DFT results

* GaScAl2O6 (Pmma), 67% unlike-species pairs, Pmma ordering: DFT (PBEsol) energy relative to the Imm2 ordering 12.27 meV/atom
* Ga2AlSb3 (Cc): PBE0 (remark: doubtful: it includes the strain energy of another functional's geometry) energy relative to the Imm2 ordering -0.015 meV/atom
* In2AuSb3 (Cm), ordered variant in P1: RPBE (remark: doubtful: it includes the strain energy of another functional's geometry) energy relative to the Imm2 ordering -4.136 meV/atom
* ordered Sr0.5Ca0.5SnO3 (Pmma), 67% unlike-species pairs, Pmma ordering: DFT (PBE) (remark: doubtful: it includes the strain energy of another functional's geometry) energy relative to the Imm2 ordering 4.300 meV/atom
* Ga2AlP3 (Cc): DFT (LDA) (remark: doubtful: it includes the strain energy of another functional's geometry) energy relative to the Imm2 ordering -0.011 meV/atom
* Ga2AlN3 (Cm): PBEsol+D3(BJ) (remark: doubtful: it includes the strain energy of another functional's geometry) energy relative to the Imm2 ordering 3.135 meV/atom
* MgZn2S3 (Cm), Cm order: PBEsol+D3(BJ) (remark: doubtful: it includes the strain energy of another functional's geometry) energy relative to the Imm2 ordering 4.077 meV/atom
* PbCd2S3 (Cc), ordered variant in P1: hybrid DFT (HSE06) (remark: doubtful: it includes the strain energy of another functional's geometry) energy relative to the Imm2 ordering -1.958 meV/atom
* SnGeSi4 (C222): DFT (PBEsol) energy relative to the Imm2 ordering -0.300 meV/atom
* Ga3PAs2 (Cc): DFT (PBEsol) (remark: doubtful: it includes the strain energy of another functional's geometry) energy relative to the Imm2 ordering -0.518 meV/atom
* BaPbTiSnO6 (Aem2): DFT (PBE) energy relative to the Imm2 ordering 1.628 meV/atom
* ordered Ba0.5Sr0.5PbO3 (Pmma), 67% unlike-species pairs, Pmma ordering: DFT (r2SCAN) energy relative to the Imm2 ordering 3.231 meV/atom
* HfZr2CN2 (C2), 56% unlike-species pairs, C2 ordering: DFT (LDA) (remark: doubtful: it includes the strain energy of another functional's geometry) energy relative to the Imm2 ordering -1.289 meV/atom
* HfNb3N4 (C2/c): r²SCAN+rVV10 (remark: doubtful: it includes the strain energy of another functional's geometry) energy relative to the Imm2 ordering -8.206 meV/atom
* B3As2Sb (Cc): PET-MAD-S 1.6 (machine-learned potential) energy relative to the Imm2 ordering -1.114 meV/atom
* ordered Sr3Si0.5Ge0.5O (Pmma), 67% unlike-species pairs, Pmma ordering: AM05 (remark: doubtful: it includes the strain energy of another functional's geometry) energy relative to the Imm2 ordering -0.040 meV/atom